Simulation summary

compound & system & functional & remark & result \\
\hline
SiO$_2$ (amorphous, OH surface density 4.1/nm²) & etch step (*O)2Si(OH)2 + HF(g) → (*O)SiF(OH)2 + *OH (HF breaking the Si-O back bond; once the site has reacted with 1 H2O), Si center with Si-O distances of 1.61, 1.63, 1.63 and 1.63 Å before reaction, 1.63 Å bond cleaved, 1.45 nm² simulation cell & r²SCAN+rVV10 & this method missed its lab check on barriers; one patch of a glass that a learned potential made; one site of one small amorphous model; the surface is metastable, as it has a lower form & activation energy from the adsorbed state 1.28 eV; transition-state energy relative to the separated reactants 0.63 eV; backward activation energy E$_a$,b 1.07 eV \\
amorphous HfO$_2$ with 6.7 OH per 100 Å² of surface & reaction O-H* + SiPh(OMe)3 → O-SiPh(OMe)2* + MeOH (SiPh(OMe)3 = trimethoxy(phenyl)silane), simulation cell cross-section 1.19 nm² & ωB97M-V//r²SCAN+rVV10 & r2SCAN+rVV10 missed its lab check on barriers; includes a surface proton's move; one patch of a glass that a learned potential made; the saddle covers only part of the step & activation barrier from the adsorbed state 0.75 eV \\